Computed values

When substitutionally Ta-doped Zn₂SnO₄ (P₄₁₂₂) (6.25% of Zn sites, 1.5×10²¹ cm⁻³) (periodically repeated neutral dopants, site with 6 O neighbors and point symmetry 1, r2SCAN lattice constants of the pristine host, no SOC) is calculated with TASK on r²SCAN geometries (remark: not checked against measurements; its carriers are neither clearly free nor bound), the calculated centre of gravity of the lowest minority-spin impurity band in the gap above the valence-band edge is 0.13 eV, the calculated low-energy edge of the first minority-channel impurity band in the forbidden gap, referenced to the valence band edge is 0.02 eV, the calculated top of the lowest minority-spin impurity band in the gap above the valence band edge is 0.23 eV, the fractional occupancy of the lowest in-gap impurity band in the minority spin channel is 100 %, the fraction on Ta of the lowest minority-spin impurity band in the gap is 1 % and the projected weight on the tantalum dopant's neighbours of the lowest minority-spin impurity band in the band gap is 8 %.

We ran r²SCAN+rVV10 on the reaction Al* + 3 F* + HCl(g) → Al vacancy + AlF2Cl(g) + HF(g) at a top Al atom (originally bonded to 6 F) on sixfold-coordinated site on the α-AlF₃ (011̄2) surface (1.92 nm² supercell) (remark: this method missed its lab check on which materials etch) and found that its overall reaction energy per removed atom is 5.97 eV.

When an O dangling bond (backed by one Ge) with F in place of the O near the interface of GeO2 on Ge(001) (model 2) (4.3 Å deep in a-GeO₂, measured from interface 2) is calculated with HISS (remark: one site in one model; shallow levels aren't counted), the equilibrium charge state for any Fermi level position in the Ge gap is 0.00 e.

When Si on Ga's site next to Ti on Ga's site in β-Ga2O3 [C2/m] (charge +1, at a 4-fold site of Ga and a 6-fold site of Ga, Cs symmetry, local vibrational mode: the highest of 4) is calculated with RPBE at r²SCAN's lattice (remark: its lab check passed, but had no case like this), the mode frequency (harmonic) is 880 1/cm.

When the decomposition of surface-bound HCHO to surface-bound CH₂ and O on Mo(110) with 2.9 coadsorbed (CH₃)₃CN per nm² (supercell area of 1.75 nm²) is calculated with RPBE//rev-vdW-DF2 (remark: not checked against measurements), the ΔEr (each adsorbed species calculated separately) is -1.64 eV.

When an In atom (bonded to 6 O at 2.13 to 2.35 Å) in a-InGaO (In:Ga = 3:1) (melt-quench model no. 6, without defects) is calculated with r²SCAN (remark: such values missed their lab check, which had only other elements; a learned potential made the glass), the ¹¹⁵In nuclear quadrupole coupling constant (C_Q) is 78 MHz and the asymmetry parameter of the nuclear quadrupole interaction is 0.61.

When the gas-phase dissociation Cu(MeCp)2 → Cu(MeCp) + MeCp is calculated with PBE0-D3(BJ)//ωB97X-D3(BJ) (remark: not checked against measurements), the bond dissociation energy (BDE) at 0 K is 2.21 eV.

When an O atom (bonded to 2 Ga; to 2 Ga and 1 Zn without the defect; 2.27 Å from the defect) at an O vacancy (charge +2; the missing O was bonded to 1 Ga and 2 Zn; nearest metals Ga at 1.9 Å, Zn at 2.6 Å, Zn at 3.0 Å, Ga at 3.0 Å and Zn at 3.6 Å) in a-GaZnO (Ga:Zn = 1:2) is calculated with LAK on r²SCAN geometries (remark: such values missed their lab check; a learned potential made the glass), the ¹⁷O quadrupolar coupling constant C_Q is -6.25 MHz.

When a gadolinium-for-aluminum substitution in ordered Ga₀.₇₅Al₀.₂₅P [P4̄3m, cubic] (alloy with an ordered atomic arrangement) is calculated with DD-RSH-CAM, the sole stable charge state is 0.00 e.

When an indium-on-phosphorus antisite defect in zinc-blende indium phosphide (-1 charge state, S = 1/2, symmetry close to Cs) is calculated with HSE06, the net spin magnetization summed over all In sites is 0.65 electrons and the net spin magnetization summed over all P sites is 0.35 electrons.

When 2H-phase WS₂ (P63/mmc) with 6.25% substitution of Se for S (dopant density 2.3×10²¹ cm⁻³) (layered bulk, periodic dopants (q = 0), undoped r2SCAN+rVV10 cell, w/o SOC) is calculated with r²SCAN on r²SCAN+rVV10 geometries (remark: the same calculation in HSE06 missed its lab check), the calculated change in Eg with doping (host-like valence edge to host-like conduction edge) is -0.026 eV.

When interstitial Ir in wurtzite GaN [P63mc] (charge 0, spin 1/2, about Cs symmetry, nucleus: N with 3 Ga at 1.88 to 2.02 Å and 1 Ir at 1.99 Å, 1.99 Å from the atom with the most spin, mean of 2 alike) is calculated with r²SCAN on HSE06 geometries (remark: in a test radical the isotropic part was over 25% off the all-electron value), the a_iso(¹⁴N) is 14.1 MHz and the dipolar hyperfine coupling T of ¹⁴N (A∥ = A_iso + 2T) is 10.3 MHz.

When the reaction cyclo[C(CH₃)(SiCl₂)CHCHCHCH]* → cyclo[C(CH₃)(SiCl)CHCHCHCH]* + Cl* on Si-terminated ZrSi₂(021) (axes c < a < b) is calculated with RPBE//rev-vdW-DF2 (remark: not checked against measurements), the ΔEr (each adsorbed species calculated separately) is -0.63 eV.

When gaseous [CuI]2 (name: copper monoiodide dimer) is calculated with binary-encounter-Bethe (BEB) theory on Hartree-Fock orbitals with an ωB97M-V threshold (remark: not checked against measurements), the total ionization cross section at an incident electron energy of 10 eV is 0.197 Å² and the total ionization cross section at an incident electron energy of 12 eV is 1.54 Å².

When B substituting for C, plus added H, near the SiO₂/4H-SiC(112̄0) interface (distance 2.2 Å from interface 1 into 4H-SiC) is calculated with HSE06 (remark: one site in one model; the passivant doesn't stay bonded at the defect; its depth differs with its charge), the integrated spin density in charge state +3 is 1 Bohr magnetons and the Hirshfeld spin population of the most spin-polarized atom, B, charge state +3 is 0.25 Bohr magnetons.

We ran RPBE//rev-vdW-DF2 on IrCp(CO)2 adsorbed on Ir(111) precovered with 7.4 O per nm² (supercell area of 1.61 nm²) (remark: the same calculation in rev-vdW-DF2 missed its lab check on clean surfaces) and found that its E_ads (negative if bound) is -0.26 eV.

We ran r²SCAN on r²SCAN+rVV10 geometries on a C atom (in CH3In; bonded to 3 H and In) of reacted InMe3 (split into CH3In (on Cu) and 2 × CH3 (on Cu)) on bare Cu(100) slab (θ = 0.99 nm⁻²) (remark: other products may be lower) and found that its Bader charge on C in the ground state is -0.40 e.

When the reaction Si₃H₈* → SiH₃SiHSiH₃* + H* on Si-terminated tetragonal WSi₂(112) precovered with 4.8 CH₃ per nm² (supercell area of 1.24 nm²) is calculated with rev-vdW-DF2 (remark: not checked against measurements; the layer rearranges into a higher form than its reference, and a lower one may exist), the ΔEr (each adsorbed species calculated separately) is 0.07 eV.

We ran PBEsol on PbTiO₃ (perovskite) ((111) film, ε∥ = +2% (biaxial), Cm, pc axes a ≤ b ≤ c, single domain at 0 K, clamped) (remark: the same calculation in r2SCAN+rVV10 missed its lab check; the cell is polar, so this may be a frozen ferroelectric's response) and found that its effective out-of-plane k value over ±1 MV/cm is 143, its out-of-plane induced polarization at 1 MV/cm (stiffer sense) is 11.84 μC cm⁻² and its out-of-plane energy storage density at 1 MV/cm (stiffer polarity) is 5.78 J/cm³.

When layered hexagonal (held flat) GaN with Mg on 8.33% of the cation sites and Si on 8.33% of the cation sites (clamped to the wurtzite phase's (0001) plane at 0% biaxial strain, one quasi-random Ga40Mg4Si4N48 cell) is calculated with HSE06 on r²SCAN+rVV10 geometries (remark: this method missed its lab check), the calculated bandgap energy (counting any defect levels) is 3.1 eV.

When an O atom (bonded to 2 In and 2 Zn; 3.43 Å from the defect) at an O vacancy holding one H (charge -1; as H on metal; the missing O was bonded to 1 In and 2 Zn; nearest metals Zn at 1.6 Å, Zn at 1.8 Å, In at 1.8 Å, In at 2.8 Å and Zn at 2.8 Å) in amorphous phase of In-Ga-Zn-O with 1:1:4 cation stoichiometry is calculated with HSE06 on r²SCAN geometries (remark: such values missed their lab check; a learned potential made the glass; metals trap two of the electrons, and in HSE06 such forms are almost never as stable as charge +1), the ¹⁷O quadrupolar coupling constant C_Q is -3.04 MHz.

When an O atom (bonded to 3 In; 3.13 Å from the defect) at interstitial H (charge -1; as H on metal; nearest metals In at 1.9 Å, In at 2.0 Å, In at 2.8 Å, In at 3.3 Å and In at 3.6 Å) in In₂O₃ in the amorphous state is calculated with r²SCAN (remark: such values missed their lab check; a learned potential made the glass; usually not the lowest form at this charge), the ¹⁷O quadrupolar coupling constant C_Q is 5.00 MHz and the asymmetry parameter of the nuclear quadrupole interaction is 0.33.

We ran r²SCAN + T-matrix on a boron-for-oxygen substitution in B1 magnesium oxide (q = +3, B displaced from the lattice site on relaxation, similar to a vacancy–interstitial complex) (remark: not checked against measurements; the defect's scattering is probably a little low; a charged defect's resonance can depend on the cell's size) and found that its ν_res, lowest resonant scattering frequency of phonons, sharp or broad, from phase shifts is 4.8 THz.

When Ru(acac)3(ads) → Ru(CH₃C(O)CHC(CH₂)O)(acac)2(ads) + H(ads) on Si-precovered Ru(0001) (15.7 Si/nm²) (1.59 nm² cell, acac: acetylacetonate) is calculated with RPBE//rev-vdW-DF2 (remark: the search may have missed a lower arrangement of the layer; the reactant is unbound in this method, so this means little), the intrinsic activation energy of the surface step, from the adsorbed reactant is 0.83 eV.